Simulation summary

r²SCAN+rVV10 run on In2Cu3Sb4 (P3, No. 143) finished: density = 6.53 g/cm³, energy above competing phases = 43 meV/atom, cohesive energy = 3.25 eV/atom, states at Fermi level = 0.16 per eV per atom
r2SCAN meta-GGA run on Ba8Sc2Cr4Hf5V2As2O20 (P4/mmm) finished: density = 7.10 g/cm³, energy above competing phases = 33 meV/atom, cohesive energy = 6.22 eV/atom, states at Fermi level = 0.12 per eV per atom
r²SCAN+rVV10 run on TaSnCu2Te5 (P-4, No. 81) finished: density = 6.70 g/cm³, energy above competing phases = 71 meV/atom, cohesive energy = 3.84 eV/atom, states at Fermi level = 0.42 per eV per atom
r2SCAN meta-GGA run on MnCoGe (P63mc) finished: density = 8.05 g/cm³, energy above competing phases = 66 meV/atom, cohesive energy = 4.12 eV/atom, states at Fermi level = 0.35 per eV per atom
r²SCAN+rVV10 run on ZrBi2O5 (P1, No. 1) finished: density = 7.94 g/cm³, energy above competing phases = 72 meV/atom, cohesive energy = 5.36 eV/atom
r2SCAN meta-GGA run on GeIrO4 (Cmmm, No. 65) finished: density = 9.12 g/cm³, energy above competing phases = 7 meV/atom, cohesive energy = 5.10 eV/atom, states at Fermi level = 0.23 per eV per atom
r2SCAN meta-GGA run on orthorhombic CuGeO3 finished: density = 5.03 g/cm³, cohesive energy = 4.62 eV/atom [expt.: density 5.1 g/cm³ (300 K)]
r2SCAN meta-GGA run on MgFeAg2 (Pmma) finished: density = 7.56 g/cm³, energy above competing phases = 76 meV/atom, states at Fermi level = 0.45 per eV per atom
r2SCAN meta-GGA run on NbO2 (C2/m) finished: density = 6.02 g/cm³, cohesive energy = 6.77 eV/atom, states at Fermi level = 0.302 per eV per atom [expt.: NbO2 (I41/a): density 5.9 g/cm³ (single crystal, 293 K); NbO2 (tetragonal, I41/a): cohesive energy 6.9272 eV per atom (0 K)]
r2SCAN meta-GGA run on GaSiO2 (P1, No. 1) finished: density = 3.57 g/cm³, energy above competing phases = 64 meV/atom, cohesive energy = 5.50 eV/atom, states at Fermi level = 0.10 per eV per atom
r²SCAN+U run on Ni2Sc2O5 (Cmcm) finished: density = 5.17 g/cm³, energy above competing phases = 83 meV/atom
r²SCAN+rVV10 run on BiMo2O10 (P2_1/m, No. 11) finished: density = 5.10 g/cm³, energy above competing phases = 133 meV/atom, cohesive energy = 4.76 eV/atom